Simulation summary

| compound | space group | system | theory | remark | result |
|---|---|---|---|---|---|
| Sn₄AuSb₃(010) surface | Pmn2₁ | 8.0 Å thin film | rMS-RPBEl | - | ionisation energy 4.50 eV |
| Cu₆LuO₈ | I4/mmm | N_O defect, substituted fraction x = 1/16 | r2SCAN+SOC | - | DOS within ~0.4 eV of E_F 0.435 states/eV per atom |
| Mg₂Ca₆O(111) surface | Fm3̄m | 17.5 Å thin film | DFT (r2SCAN) | - | E_vac − E_F 3.44 eV |
| GaAlS₃ | Cc | - | DFT (PBEsol) | - | incompressibility 31 GPa |
| CoRuMg₂Sb₂ | C2/c | neutral Ru_Sb defect, 24-atom supercell | DFT (PBEsol) | - | mean radial displacement of the defect's first coordination shell (positive outward) -0.103 Å; max. displacement of host atoms 0.436 Å |
| YAgZrS4 | Imma | neutral S vacancy (next to 1 Ag, 1 Y and 2 Zr), 28-atom cell, from the pure elements | DFT (PBEsol) | - | energy of formation 3.40 eV |
| L12 Cu₃Ag(111) surface | - | 6.4 Å thin film | hybrid DFT (HSE06) | doubtful | E_vac − E_F 4.51 eV |
| Sc6Sb2P | P-62m | - | DFT (r2SCAN) | - | DOS within ~0.4 eV of E_F 1.058 states/eV per atom |
| Fr2KAlCl6 | Fm-3m | (110) surface, 11.2 Å film | DFT (r2SCAN) | - | calculated smallest direct gap 4.676 eV |
| AlGa₄PSb₄(112̄0) surface | R3m | 4.2 Å thin film | DFT (PBEsol) | - | calculated smallest direct gap 1.428 eV |
| V₅Se₈ | C2/m | neutral Se_V defect (site 1 of 3), 26-atom simulation cell, Se-rich chemical potentials | DFT (PBEsol) | - | energy of formation 1.15 eV |
| Pt4Pd5Ge4 | I4/m | - | DFT (PBEsol) | - | lowest zone-center optical phonon frequency (negative if imaginary) 58.98 cm-1 |
| zinc-blende BeSe | F-43m | Ag substituting for Be, 1 in 27 | DD-PBE0 | doubtful | cell spin magnetic moment 1 μ_B |
| BiSbTe₃ | - | neutral v_Te defect (next to 3 Bi and 3 Sb) in a sheet, 20-atom supercell | PBE0@PBE | - | calculated widest gap in the density of states around E_F 1.123 eV; calculated energy of the lowest unoccupied state relative to the highest occupied state 1.123 eV |
| GaAg₃Mg₄ | P4/mmm | In_Mg defect (8-fold site), substituted fraction x = 1/16 | PET-OMAD-S (machine-learned potential) | - | substitution energy 0.27 eV |
| NiHfGe(100) surface | Pnma | 6.4 Å thin film | DFT (r2SCAN) | - | mean nearest-neighbour (NN) spacing 2.437 Å; film thickness (nucleus to nucleus) 6.112 Å; shortest nearest-neighbor distance 2.311 Å |
| ordered Cd₀.₆Hg₀.₄Te(100) surface | Imm2 | 4.6 Å thin film | r2SCAN+D3(BJ) | - | EA 3.44 eV |
| Pt₅ScP | P4/mmm | - | LAK | - | DOS within ~0.4 eV of E_F 0.214 states/eV per atom |
| AgCuAl6 | Fm-3m | Mn substituting for Cu, 1 in 4 | WC | doubtful: it includes the strain energy of another functional's geometry | substitution energy -0.26 eV |
| Zn₂HgCdSe₄ | P1 | Cu_Zn defect (site 2 of 2), substituted fraction x = 1/8 | DFT (r2SCAN) | - | a-axis lattice constant 4.153 Å; cell length b 7.182 Å; c-axis length 7.267 Å; average bond length at the dopant site (4 nearest neighbors) 2.441 Å; volume change per atom -0.860 % |
| In₃Al₂GaP₃Sb₃ | Pmm2 | - | TM | - | formation energy from the elements -0.14 eV atom⁻¹ |
| AlRu₄Sc₂Mg | P4/mmm | neutral v_Al defect, 32-atom supercell | DFT (PBEsol) | - | DOS within ~0.4 eV of E_F 0.849 states/eV per atom |
| HgMg₃TeSe₃ | R3m | - | mBEEF | doubtful | m_h* (harmonic average over directions) 0.409 m₀ |
| Cd₇NaO₈ | P4/mmm | far configuration | HISS | - | DOS within ~0.4 eV of E_F 0.395 states/eV per atom |